compound	system	theory	remark	separation of the closest pair of Al atoms [Å]	shortest Al–C nearest-neighbor distance [Å]	shortest Al–Ni nearest-neighbor distance [Å]	separation of the closest pair of C atoms [Å]	shortest C–Ni nearest-neighbor distance [Å]	separation of the closest pair of Ni atoms [Å]
Ni₆₀Al₁₅C₂₅ in amorphous form	melt-quench amorphous model, starting magnetic order ferromagnetic	DFT (PBEsol)	some light atoms bonded to each other; a learned potential made the glass	2.58	2.03	2.27	1.36	1.81	2.24